| formula | space group | system | experimental value | theory | remark | result |
|---|---|---|---|---|---|---|
| BaNiGa2 | R-3m | lattice fixed to that of BaIrGa2 | - | rev-vdW-DF2 | - | density of states within about 0.2 eV of the Fermi energy 0.814 states/eV per atom; Fermi-surface average of vF 4.067 10⁵ m/s |
| A15 V3Pt | Pm-3n | [110] axis strained uniaxially by -1.5% | - | MEAM (force field) | without LO-TO splitting | highest-frequency Γ mode without LO–TO splitting 271 cm-1 |
| CuAgCoBr4 | I-4 | - | - | PBEsol | - | lowest zone-center optical phonon frequency (negative if imaginary) 35.69 cm-1 |
| TiSnS4 | P-3m1 | - | - | rev-vdW-DF2 | - | V/N 21.1 Å³/atom |
| Sc3Co2Ga | P4/mmm | [001] axis strained uniaxially by -2.4% | - | r²SCAN | - | magnetic moment 0.19 μ_B/atom |
| In3Ga2P4As | Imm2 | - | - | SevenNet-0 (machine-learned potential) | - | ΔHf -0.28 eV per atom |
| GeSi10C | P3m1 | -0.75% (11-20) biaxial strain | - | PBEsol | - | V/N 18.4 Å³/atom |
| Hg4ZnSe2Te3 | R3m | - | - | SG4 | - | V/N 30.9 Å³/atom |
| KNaPH | P3m1 | - | - | PBEsol | - | K0 19 GPa |
| La3Te2S | P-3m1 | at 2 GPa | - | r²SCAN | - | lattice constant a 4.359 Å; lattice parameter c 11.03 Å; ρ 6.439 g cm⁻³; mean nearest-neighbor separation 3.072 Å; shortest Te nearest-neighbour distance 3.199 Å; longest center-to-vertex distance in the Te coordination polyhedron 3.223 Å |
| α-magnesium chloride | - | - | a = 3.641 Å (CdCl2 type), density = 2320 kg/m³, or 2.32 g/cm³ (hexagonal, 298 K) | HSE06+D3 | - | lattice constant a 3.630 Å; lattice parameter c 18.03 Å; ρ 2.304 g cm⁻³; mean nearest-neighbor separation 2.498 Å; shortest Mg nearest-neighbour distance 2.498 Å; longest center-to-vertex distance in the Mg coordination polyhedron 2.498 Å |
| β-molybdenum monoboride | - | -0.8% (001) biaxial strain | unstrained MoB (β, Cmcm): band gap = 0 eV (metallic, no gap) | r²SCAN | - | calculated band-gap energy 0.00 eV |
| Cd4HgSeTe4 | I-4m2 | - | - | r²SCAN | - | electron effective mass m* 0.06 m_e |
| LiLaTe2 | R-3m | - | - | PET-MAD-S 1.6 (machine-learned potential) | - | K0 32 GPa |
| Ca2CdTe3 | P-3m1 | lattice fixed to that of Ca2MgTe3 | - | DD-r²SCANH | - | calculated band-gap energy 2.17 eV |
| Cd2Hg2Zn3Te7 | R3m | - | - | PBEsol | - | V/N 31.5 Å³/atom |
| In4GaSb3As2 | R3m | - | - | PET-MAD-S 1.6 (machine-learned potential) | without LO-TO splitting | highest-frequency Γ mode without LO–TO splitting 244 cm-1 |
| BaCaGe4O10 | P1 | - | - | SevenNet-l3i5+D3(BJ) (machine-learned potential) | - | ΔHf -2.11 eV per atom |
| CuNbGe | I4/mmm | - | - | r²SCAN+SOC | - | density of states within about 0.2 eV of the Fermi energy 0.237 states/eV per atom |
| MgZn2S2Se | I-4m2 | - | - | WC | - | calculated band-gap energy 2.04 eV |
| Mg2Hg2Se3Te | P3m1 | - | - | PBEsol | without LO-TO splitting | highest-frequency Γ mode without LO–TO splitting 302 cm-1 |
| TaZn3 | P4/mmm | - | - | PBEsol | - | ρ(300 K) 11.6 micro-ohm cm |
| Mg6LaTi | P4/mmm | - | - | LDA+SOC | not the ground state | magnetic moment 0.00 μ_B/atom |
| VWRhPt | Pmmm | shear strain of +1.5% between the [100] and [001] directions | - | r²SCAN | without LO-TO splitting | highest-frequency Γ mode without LO–TO splitting 238 cm-1 |